| compound | system | functional | remark | result |
|---|---|---|---|---|
| Mo at the Σ11 (113)[1-10] symmetric tilt grain boundary in fcc Rh | substituting on the most compressed Rh site, one solute atom per 0.84 nm² | r2SCAN meta-GGA | this method missed its lab check | energy change on moving the solute from a substitutional site in bulk Rh to the segregation site 0.03 eV |
| clean W(110) surface | inhibitor layer of acetylacetone (enol) (bound by Hacac → C5H7O2* + ½ H2), 0.7 molecules per nm² in a 1.48 nm² surface cell | r2SCAN+rVV10 | this form may be reached only by further steps | θ_vdW 0.25; largest gap diameter 7.8 Å; ⟨z_top⟩ of the adsorbed molecules relative to the surface 4.1 Å |
| hydroxylated monoclinic ZrO2(-111), with 4.5 bridging OH per nm² | reaction Ru(chd)(CO)3 → Ru(chd)(CO)2* + CO (Ru(chd)(CO)3 = tricarbonyl(1,3-cyclohexadiene)ruthenium), 1.33 nm² cell | r2SCAN+rVV10 | not checked against measurements | reaction energy from the separated reactants to the adsorbed products -0.08 eV; reaction energy including product desorption, relative to the separated reactants 0.29 eV; desorption energy of the gaseous by-product 0.37 eV |
| the reaction CH3* → CH2* + H* on Hf/N-terminated HfN(100) | - | rev-vdW-DF2 | the program warned about an electronic state | d_TS(C-H), breaking bond 1.92 Å; imaginary frequency of the transition state (magnitude, rigid slab) 729 cm⁻¹; net QTAIM charge on the adsorbate in the transition state -1.07 e; zero-point energy correction to the forward activation energy -0.14 eV |
| the aqueous oxidation of the Si-Ge bond of Si(GeH3)2(OH)-GeH3 (a cluster model of SiGe) by HO2⁻ | 3 further explicit waters, etchant at 1 mol/L, multistep oxidation | LC-ωPBE-D3(BJ)/SMD//B3LYP-D4 | this method missed its lab check; ωB97M-V's barriers for Ge and SiGe are far above those from measured etch rates | overall free-energy barrier ΔG‡ (25 °C, largest climb from the reactants or any earlier minimum) 57.6 kJ/mol; decadic logarithm of the Eyring–Polanyi rate per bond in s⁻¹ at 25 °C with etchant at 1 mol dm⁻³ 2.7 |
| gaseous AlO2 | name: aluminium dioxide | ωB97M-V without VV10//ωB97X-D3(BJ) | not checked against measurements | mean static electronic polarizability ⟨α⟩ 5.45 Å3 |
| non-crystalline In–Ga–Zn oxide with [In]:[Ga]:[Zn] = 2:1:3 | In atom (neighbours O at 2.08, 2.13, 2.13, 2.15 and 2.33 Å; nearest metal Zn at 2.99 Å; 5.32 Å from the defect) at an O vacancy (charge +1; the missing O was bonded to 2 In, 1 Ga and 1 Zn; nearest metals In at 1.9 Å, Zn at 2.2 Å, Ga at 2.3 Å, In at 2.8 Å and Zn at 3.7 Å) | r2SCAN meta-GGA | not checked against measurements; a learned potential made the glass; this method's Ga and In couplings were 30 to 70% too small in two measured radicals; the isotropic part lacks core polarization; this form is never the stable one in HSE06 | Fermi contact term for ¹¹⁵In 51.4 MHz; principal value of A(¹¹⁵In) with the smallest magnitude 50.3 MHz; ¹¹⁵In hyperfine interaction along the principal axis of second-strongest coupling 50.4 MHz; ¹¹⁵In hyperfine coupling tensor principal component (largest in magnitude) 53.5 MHz |
| gas-phase ion-pair formation e⁻ + SiMeF → SiF⁺ + CH3⁻ + e⁻ | - | CCSD(T)//ωB97X-D3(BJ) | not checked against measurements | thermochemical reaction threshold ΔE(0 K) 10.51 eV |
| Mo(110) slab with a p(2×1) array of O adatoms in threefold-coordinated hollows (½ monolayer) | C atom (bonded to 3 H and C; one of 2 alike) of intact adsorbed acetone, areal coverage of 0.89 per square nanometer | r2SCAN ΔSCF on r2SCAN+rVV10 geometries | not checked against measurements | core-level C 1s binding-energy shift (relative to C bonded to 3 H and C in gaseous acetone, after adding the adsorbate-free surface's work function) -0.66 eV; initial-state part of the C 1s shift (relative to C bonded to 3 H and C in gaseous acetone, after adding the adsorbate-free surface's work function) 1.68 eV; final-state (screening) part of the C 1s shift (relative to C bonded to 3 H and C in gaseous acetone, after adding the adsorbate-free surface's work function) -2.34 eV |
| W_6/1T-PtSe2 (monolayer) | lowest-energy geometry found, no chemical reaction with the support | rev-vdW-DF2 | the same calculation in r2SCAN+rVV10 missed its lab check; a larger cell may hold a lower, longer shape; includes a reaction with the surface; rests on an intact structure that is metastable against reacting with the surface | average adatom–adatom binding energy per atom of the cluster, isolated-adatom reference (positive = attractive) -1.15 eV |
| amorphous W50Si20N30 with one W atom replaced by Cu | site-averaged | PBEsol on r2SCAN geometries | not checked against measurements; a learned potential made the glass; the glass settled further at some sites | substitutional defect formation energy (bulk Cu and bulk W reservoirs) 1.13 eV |
| reaction Pt(cyclo[CH2CH2CHCHCH2CHCHCH])* → Pt* + cyclo[CH2CH2CHCHCH2CHCHCH]* on Si-terminated PtSi(011) (axes b < a < c) | - | optB88-vdW//rev-vdW-DF2 | this method puts whole depositions too far uphill; the surface itself rearranges | reaction energy relative to isolated adsorbed species, without coadsorbate interactions 0.65 eV |
| loss of Br⁻ from CHBr3 on gas-phase electron attachment to leave neutral CHBr2 | - | ωB97M-V//ωB97X-D3(BJ) | not checked against measurements | thermochemical reaction threshold ΔE(0 K) -0.74 eV |
| non-crystalline In–Ga–Zn oxide with [In]:[Ga]:[Zn] = 10:1:1 | O atom (bonded to 3 In; to 4 In without the defect; 3.17 Å from the defect) at an O vacancy (charge 0; the missing O was bonded to 3 In; nearest metals In at 1.8 Å, In at 2.3 Å, In at 2.3 Å, In at 3.1 Å and In at 3.6 Å) | HSE06 on r2SCAN geometries | such values missed their lab check; a learned potential made the glass; it may ionize in a larger cell | ¹⁷O C_Q 2.61 MHz |
| inward diffusion of F at the Al-terminated γ-TiAl(110) surface | indices of the four-atom cell, 1.5 F atoms/nm², from its most stable site on the surface to that up to 2.15 Å deep | RPBE + harmonic transition-state theory on rescaled rev-vdW-DF2 geometries and vibrations | not checked against measurements | rate constant at 200 °C expressed as log₁₀(k/s⁻¹) -17.5; rate constant at 300 °C expressed as log₁₀(k/s⁻¹) -12.3; rate constant at 400 °C expressed as log₁₀(k/s⁻¹) -8.7 |
| chlorine loss from adsorbed SiCl2F2 (SiCl2F2* → SiClF2* + Cl*) on the Si/Ti-terminated C54-TiSi2(131) slab with bulk axes a < b < c | - | rev-vdW-DF2 | - | d_TS(Si-Cl), breaking bond 2.12 Å; imaginary frequency of the transition state (magnitude, rigid slab) 96 cm⁻¹; net QTAIM charge on the adsorbate in the transition state -0.25 e; zero-point energy correction to the forward activation energy -0.03 eV |